Computed values

orthorhombic Pb₂CuO₃ [Immm]
functional: vdW-DF-cx
electronic density of states near the Fermi level (within about 0.4 eV): 0.178 states/eV per atom

orthorhombic CoCrP₂(010) surface [Pmc2₁], 11.5 Å film
functional: DFT (PBEsol)
magnetic moment: 0.19 μB per atom

orthorhombic ScAu₃(100) surface [Pmmn], 7.2 Å film
functional: HSE03
electronic density of states near the Fermi level (within about 0.2 eV): 0.316 states/eV per atom

orthorhombic AuInTe₂ [Pccm], free-standing 2D crystal, 1 layer
functional: r²SCAN+D3(BJ)
conduction band minimum below the vacuum level: 3.83 eV

tetragonal BaPtPdIn₂ [P4/nmm]
functional: hybrid DFT (HSE06)
remark: doubtful
electronic density of states near the Fermi level (within about 0.2 eV): 0.547 states/eV per atom

PdAuNiSn2 [P3m1]
functional: DFT (PBEsol)
E_form: -0.31 eV/atom

tetragonal Au₄InBiSb₂ [I4/mmm]
functional: DFT (LDA)
electronic density of states near the Fermi level (within about 0.4 eV): 0.454 states/eV per atom

orthorhombic TaWSe₃Te [Imm2], neutral W-site vacancy (V(W)), 24-atom cell
functional: HSE03
electronic density of states near the Fermi level (within about 0.4 eV): 0.387 states/eV per atom

BiSb₃Se₄Te₂, As substituting for Te (As(Te)) (next to 1 Bi and 5 Sb) in a sheet, 1 in 4
functional: DFT (r2SCAN)
remark: doubtful: the moment doesn't fit the electron count, so bands are partly filled on this k-mesh
cell spin magnetic moment: 0.768 Bohr magnetons
largest local spin magnetic moment μ_spin: 0.107 Bohr magnetons

tetragonal ZrSnO₄(100) surface [I-4m2], 5.9 Å film
functional: HISS+SOC
conduction band minimum below the vacuum level: 3.05 eV

orthorhombic HfSnTe₄ [Cmc2₁], neutral interstitial Xe atom (Xeᵢ), 36-atom cell
functional: r²SCAN+D3(BJ)
maximum host-atom displacement: 2.432 angstrom

GeCu2O4 [Fddd], W substituting for Ge, 1 in 4
functional: hybrid DFT (HSE06)
remark: doubtful: it includes the strain energy of another functional's geometry
ΔE_sub: 0.85 eV

MgNi4P2 [R-3m], (11-20) surface, 3.8 Å film
functional: DFT (r2SCAN)
electronic density of states near the Fermi level (within about 0.2 eV): 0.549 states/eV per atom

tetragonal BaCo₂P₄ [I4/mmm], Cu substituting for Co (Cu(Co)), 1 in 8
functional: DFT (PBEsol)
electronic density of states near the Fermi level (within about 0.4 eV): 0.553 states/eV per atom

monoclinic LaY₂Fe₂Ni₇ [C2]
functional: DFT (PBEsol)
spin polarization near EF: -41.13 %
largest local spin magnetic moment μ_spin: 2.259 Bohr magnetons
enthalpy of mixing ΔH_mix from the R-3m end members LaY₂Ni₉ and LaY₂Fe₉: 20.14 meV atom⁻¹

cubic Ba₂ZrSnO₆ [Fm-3m], neutral Zr on the Sn site (Zr(Sn)), 40-atom cell, from the pure elements
functional: DFT (PBEsol)
ΔEf: -5.08 eV

monoclinic Li₄ZnN₂ [C2/m]
functional: DFT (PBEsol)
strong optical absorption onset E_onset at 10 μm⁻¹: 2.421 eV
reflectance at 589 nm: 25.00 %
index of refraction n for 589 nm light: 2.999
imaginary part of the refractive index at 589 nm: 0.030
index of refraction n for 193 nm light: 1.341
imaginary part of the refractive index at 193 nm: 1.103

orthorhombic Sc₂NiPtSe₇ [Imma]
functional: PET-OMat-S (machine-learned potential)
modulus of rigidity (Hill average): 29.01 GPa
Young's modulus E in the Hill approximation: 77.98 GPa
highest Γ-point phonon frequency of the simulation cell: 265.3 cm-1
enthalpy of mixing ΔH_mix from the Fd-3m end members Sc₂Ni₂Se₇ and Sc₂Pt₂Se₇: 2.388 meV atom⁻¹
Poisson's ratio from the Hill-averaged bulk and shear moduli: 0.344
longitudinal acoustic velocity (polycrystalline average): 4.426 km/s

tetragonal MnNbO₄ [I-4m2]
functional: PET-OMat-S (machine-learned potential)
remark: doubtful: it relaxed to a cell whose proportions differ from the given one's by over 8%; without LO-TO splitting
highest phonon wavenumber at q = 0 (without LO–TO splitting): 587 cm-1

Fe3Te8 [R-3]
functional: hybrid DFT (HSE06)
largest local spin magnetic moment μ_spin: 2.118 Bohr magnetons

KLiZnTe2 [I-4m2]
functional: DFT (PBEsol)
lowest Γ-point phonon frequency excluding acoustic modes (imaginary reported as negative): 69.90 cm-1

cubic Cu₃N, Ga substituting for Cu (Ga(Cu)), 1 in 24
functional: r²SCAN+D3(BJ)
ΔE_sub: 0.40 eV

SrMo3W3S8 [P1]
functional: DFT (r2SCAN)
density: 6.754 g/cc

Ge4SSe3 [P21/m], sheet, 1 layer
functional: sX-LDA
theoretical Eg (direct): 1.639 eV

tetra-auricupride (AuCu), Cr substituting for Cu (Cr(Cu)), 1 in 16
functional: DFT (r2SCAN)
electronic density of states near the Fermi level (within about 0.4 eV): 0.303 states/eV per atom
spin polarization near EF: 1.68 %
cell spin magnetic moment: 4.055 Bohr magnetons
largest local spin magnetic moment μ_spin: 3.784 Bohr magnetons

tetragonal TiWRh₃Co₃ [P-4m2], neutral Rh on the Ti site (Rh(Ti)), 32-atom cell, from the pure elements
functional: DFT (PBEsol)
ΔEf: 3.21 eV

monoclinic Ti₂Se(110) surface [C2/m], 9.8 Å film
functional: r²SCAN+SOC
electronic density of states near the Fermi level (within about 0.2 eV): 0.904 states/eV per atom

K6AsBi [P-6m2], (11-20) surface, 8.9 Å film
functional: WC
remark: doubtful
vacuum work function: 1.83 eV

cubic RuRhZnSn(110) surface [F-43m], 8.7 Å film
functional: DFT (LDA)
remark: doubtful: it includes the strain energy of another functional's geometry
specific surface energy: 1.93 J/m^2

6H-ZnS [P6₃mc], Ge substituting for S (Ge(S)) (site 1 of 3), 1 in 24
functional: r²SCAN+D3(BJ)
ΔE_sub: 4.63 eV

MgIn2S2Te2 [C2]
functional: hybrid DFT (HSE06)
mean bond length at the S site for 3-fold coordination: 2.498 angstrom

monoclinic Mo₃WTe₈ [Pm]
functional: HSE06+D3(BJ)
E_form: -0.27 eV/atom